According to r2SCAN+rVV10, the (102) surface of NbSbS3 (Pnma) has a surface energy of 0.4 J/m2. According to r2SCAN, the (0001) surface of Ni3AlSi2 (P6/mmm) (no spin) has a surface energy of 1.9 J/m2. According to r2SCAN, the (-213) surface plane of triclinic Zr<sub>2</sub>TiO<sub>6</sub> (P-1, No. 2) has a surface energy of 0.9 J/m2. According to PBEsol, the (21-31) surface of TiMo6Mn (R-3m) has a surface energy of 3.2 J/m2. At the r2SCAN level, the (11-20) surface of KNdAg6Sc3NbO12 (P312) shows a surface energy of 0.7 J/m2. According to PBEsol, the (01-11) surface plane of trigonal Hf<sub>2</sub>ZrNi<sub>9</sub> (P-3m1, No. 164) (no spin) has a surface energy of 2.4 J/m2. According to r2SCAN+rVV10, the (11-21) surface plane of trigonal Cr<sub>2</sub>Mn (P-3m1, No. 164) has a surface energy of 2.2 J/m2. According to r2SCAN, the (111) surface of CaAgF4 (I4/mcm) has a surface energy of 0.6 J/m2. At the r2SCAN+rVV10 level, the (010) surface plane of orthorhombic K<sub>2</sub>NiAs<sub>2</sub> (Cmcm, No. 63) (no spin) shows a surface energy of 0.3 J/m2. At the r2SCAN level, the (11-21) surface of Ag3Ni2O6 (P63/mcm) shows a surface energy of 0.6 J/m2. At the r2SCAN level, the (11-20) surface of WFe2 (P63/mmc) shows a surface energy of 2.9 J/m2. At the r2SCAN level, the (11-22) surface plane of hexagonal Mn<sub>5</sub>Ge<sub>3</sub> (P6<sub>3</sub>/mcm, No. 193) shows a surface energy of 1.2 J/m2. At the r2SCAN+rVV10 level, the (120) surface plane of orthorhombic Sr<sub>2</sub>Ag<sub>2</sub>BiAs (Pmmn, No. 59) shows a surface energy of 0.8 J/m2. According to r2SCAN+rVV10, the (001) surface plane of orthorhombic CsBaBi (Pnma, No. 62) has a surface energy of 0.4 J/m2. According to r2SCAN, the (100) surface plane of monoclinic MgMn<sub>2</sub>N<sub>2</sub> (C2/m, No. 12) has a surface energy of 1.7 J/m2. According to r2SCAN, the (10-11) surface plane of rhombohedral Al<sub>3</sub>SiBC<sub>4</sub> (R3m, No. 160) (remark: may be polar) has a surface energy of 1.8 J/m2. At the r2SCAN+rVV10 level, the (20-3) surface plane of monoclinic V<sub>2</sub>O<sub>5</sub> (C2/m, No. 12) (remark: perhaps lowered by a distortion) shows a surface energy of 0.2 J/m2. At the r2SCAN+rVV10 level, the (107) surface plane of tetragonal La<sub>2</sub>Th<sub>3</sub> (I4/mmm, No. 139) shows a surface energy of 1.1 J/m2. At the r2SCAN level, the (101) surface of NaAg(NO3)F (P212121) shows a surface energy of 0.2 J/m2. According to r2SCAN, the (001) surface of Mn4IrGa (P21/m) has a surface energy of 1.8 J/m2. According to r2SCAN+rVV10, the (0001) surface of W3As4Se12 (P31m) (remark: may be polar) has a surface energy of 0.2 J/m2. At the r2SCAN level, the (201) surface plane of cubic Nb<sub>6</sub>BiSb (Pm-3, No. 200) shows a surface energy of 2.0 J/m2. According to r2SCAN, the (100) surface plane of orthorhombic TaMn<sub>2</sub>Fe<sub>6</sub> (Cmc2<sub>1</sub>, No. 36) has a surface energy of 2.2 J/m2. At the r2SCAN level, the (01-12) surface plane of trigonal K<sub>2</sub>Na<sub>4</sub>PI<sub>3</sub> (P-3m1, No. 164) shows a surface energy of 0.2 J/m2. According to r2SCAN+rVV10, the (013) surface plane of orthorhombic K<sub>3</sub>TiMnFeAs<sub>4</sub> (Aem2, No. 39) has a surface energy of 0.5 J/m2. According to r2SCAN, the (30-4) surface plane of monoclinic LiInAlSi<sub>2</sub>N<sub>5</sub> (P2<sub>1</sub>, No. 4) (remark: may be polar) has a surface energy of 2.0 J/m2. At the r2SCAN+U level, the (01-2) surface plane of triclinic AgNiFe<sub>9</sub>F<sub>30</sub> (P-1, No. 2) (remark: may be polar) shows a surface energy of 0.8 J/m2. According to r2SCAN, the (101) surface plane of tetragonal LaZnPO (P4/nmm, No. 129) has a surface energy of 0.9 J/m2. At the r2SCAN+rVV10 level, the (111) surface of Hf4MnCo3 (Im-3m) shows a surface energy of 2.8 J/m2. At the r2SCAN level, the (010) surface plane of orthorhombic Pr<sub>3</sub>Lu<sub>3</sub>CrSbTe (Pnnm, No. 58) shows a surface energy of 0.8 J/m2. According to r2SCAN, the (310) surface plane of tetragonal ZrSiO<sub>4</sub> (I4<sub>1</sub>/amd, No. 141) has a surface energy of 1.3 J/m2. At the r2SCAN level, the (100) surface plane of orthorhombic SrMnO<sub>2</sub> (Pna2<sub>1</sub>, No. 33) shows a surface energy of 0.8 J/m2.